{"formula": "zeta′-SnAu5", "case": "Al_Sn, 1 out of 4", "xc": "GGA-PBE", "density of states within about 0.4 eV of the Fermi level [states/eV per atom]": 0.304}
{"formula": "Al2La2I", "sg": "No. 194", "case": "I_i⁰, 40-atom supercell", "xc": "r²SCAN", "density of states within about 0.4 eV of the Fermi level [states/eV per atom]": 0.451}
{"formula": "Rh3Ru7", "sg": "No. 187", "case": "Pt_Rh (next to 12 Rh), 11.1% Pt substitution", "xc": "LAK", "density of states within about 0.4 eV of the Fermi level [states/eV per atom]": 0.954}
{"formula": "ordered YTiGe0.5Si0.5", "sg": "No. 99", "case": "Ti_Y⁰ (next to 1 Ge, 4 Si and 4 Ti), 24-atom supercell", "xc": "rev-vdW-DF2", "density of states within about 0.4 eV of the Fermi level [states/eV per atom]": 1.001}
{"formula": "ordered Si0.125Ge0.875", "sg": "No. 8", "case": "Ge_i⁰, 32-atom supercell", "xc": "GGA-PBEsol", "density of states within about 0.4 eV of the Fermi level [states/eV per atom]": 0.209}
{"formula": "NbTaTiC3", "sg": "No. 156", "xc": "GGA-PBE", "density of states within about 0.4 eV of the Fermi level [states/eV per atom]": 0.333}
{"formula": "Ru4LaP12", "sg": "No. 204", "xc": "GGA-PBEsol", "density of states within about 0.4 eV of the Fermi level [states/eV per atom]": 0.216}
{"formula": "PdCo2", "sg": "No. 164", "case": "Zn_Co, 25% Zn substitution", "xc": "GGA-PBE", "density of states within about 0.4 eV of the Fermi level [states/eV per atom]": 1.034, "spin polarisation near the Fermi level [%]": -60.87, "net spin moment of the cell [μB]": 5.467, "largest spin moment on one atom [μB]": 1.821}
{"formula": "W4TaY", "sg": "No. 216", "case": "Zr_Ta, 1 out of 4", "xc": "GGA-PBEsol", "density of states within about 0.4 eV of the Fermi level [states/eV per atom]": 0.542}
{"formula": "Ge3C", "sg": "No. 156", "case": "V_C⁰, 36-atom supercell", "xc": "LDA", "density of states within about 0.4 eV of the Fermi level [states/eV per atom]": 0.187}
{"formula": "ordered Si0.5Ge0.25Sn0.25", "sg": "No. 156", "xc": "rSCAN", "remark": "doubtful", "density of states within about 0.4 eV of the Fermi level [states/eV per atom]": 0.054}
{"formula": "Al2Nb3Ti3C4", "sg": "No. 164", "case": "Sc_Nb (3-fold site), 16.7% Sc substitution", "xc": "PBE+rVV10L", "density of states within about 0.4 eV of the Fermi level [states/eV per atom]": 0.322}
{"formula": "ordered NbS1.5Se0.5", "sg": "No. 156", "case": "V_Se⁰ (site 2 of 2), 36-atom supercell", "xc": "GFN1-xTB (tight binding)", "density of states within about 0.4 eV of the Fermi level [states/eV per atom]": 1.005}
{"formula": "MgCu2-type Fe2Zr", "xc": "MS2", "density of states within about 0.4 eV of the Fermi level [states/eV per atom]": 0.734, "spin polarisation near the Fermi level [%]": -11.80, "largest spin moment on one atom [μB]": 1.895, "experimental value": "ordered moment 1.56 μB (MgCu2 type, for Fe)"}
{"formula": "AlGaNAs", "sg": "No. 156", "case": "C_As, 25% C substitution", "xc": "SCAN", "density of states within about 0.4 eV of the Fermi level [states/eV per atom]": 0.136}
{"formula": "FeNi", "sg": "No. 166", "case": "Fe_Ni⁰, 32-atom supercell", "xc": "GGA-PBEsol", "density of states within about 0.4 eV of the Fermi level [states/eV per atom]": 1.099, "spin polarisation near the Fermi level [%]": -34.04, "net spin moment of the cell [μB]": 51.59, "largest spin moment on one atom [μB]": 2.510}